a calculation of effective masses (r²SCAN on HSE06's structure, without spin-orbit coupling) predicts that Na₂Ca₃AuSb₃ in Amm2, No. 38 has a mean hole effective mass mh* of 0.32 m0, a DOS effective mass of electrons mde of 0.21 m0, a lightest principal electron mass of 0.17 m0, a heaviest principal electron mass of 0.46 m0, an interband spacing to the next-higher band at the electron band edge of 0.36 eV and a hole DOS mass of 0.50 m0.

DD-r²SCANH with spin-orbit coupling gives NaIrPbH₆ in P4/nmm, No. 129 a theoretical band gap of 2.76 eV.

r2SCAN predicts that BaGa12O19 in P63mc has an E_form of -2.17 eV atom⁻¹.

r²SCAN+rVV10 gives CsTlSn2Te4 in I222 a theoretical density of 6.10 g/cc, an energy above the lowest-energy combination of other phases of 46 meV/atom and a cohesive energy of 2.99 eV atom⁻¹.

r²SCAN, Reuss's bound at 300 K predicts that InS in Pnnm, No. 58 has a r2SCAN-calculated K_Reuss at 300 K of 19 GPa.

evGW0 from PBE predicts that cubic K₂Sn₂O₃ has a minimum direct band gap (evGW0) of 2.44 eV.

r²SCAN, for the best-conducting or the mean polarisation predicts that MgPdAl in Pnma, No. 62 has an Epl of the lowest plasmon mode (best-conducting or average polarization) of 15.90 eV.

optB86b-vdW predicts that Tl₂ZnSe₂S₂ in C2, No. 5 has a theoretical band gap of 0.18 eV.

r2SCAN gives RbUO₃Cl in P2₁/m, No. 11 a high-frequency dielectric constant of 3.32, a min ω_opt(Γ) of 39 cm⁻¹, an ω_max(Γ) with LO–TO splitting of 910 cm⁻¹, a lowest polar phonon frequency of 47 cm⁻¹ and a static birefringence Δn(0) of 1.53.

r2SCAN predicts that SrNi₂B₂C in I4/mmm, No. 139 has a V/N of 11.6 A^3/atom.

r²SCAN+rVV10 predicts that NaHgSb in P6₃mc, No. 186 has a magnetic moment of 0.00 μB per atom.

r2SCAN gives maldonite (Au₂Bi) a theoretical density of 15.49 g/cc, an energy above the lowest-energy combination of other phases of 27 meV/atom, a cohesive energy of 3.02 eV atom⁻¹ and a total density of states (TDOS) at EF of 0.21 per eV per atom. In the lab, it shows a density of 15.7 g/cm³ (maldonite, calculated from X-ray cell).

PBE gives BaPb₃ in Pm3̄m, No. 221 a theoretical density of 9.25 g/cc, an energy above the lowest-energy combination of other phases of 10 meV/atom, a cohesive energy of 3.05 eV atom⁻¹ and a total density of states (TDOS) at EF of 0.26 per eV per atom. In experiments on BaPb3 (Mg3In type, R-3m), the density is 9.62 g/cm³ (single crystal, X-ray density, single-crystal X-ray diffraction).

r2SCAN predicts that Nb₃Be₂B₂ in Immm, No. 71 has a theoretical density of 6.65 g/cc, an energy above the lowest-energy combination of other phases of 18 meV/atom, a cohesive energy of 6.22 eV atom⁻¹ and a total density of states (TDOS) at EF of 0.31 per eV per atom.

HSE06 predicts that RbCdP in P6₃/mmc, No. 194 has a theoretical band gap of 0.89 eV.

anisotropic Eliashberg theory in r²SCAN gives Pd₃Cd in I4/mmm, No. 139 a Tc (anisotropic Eliashberg, r2SCAN) of 0.0 K.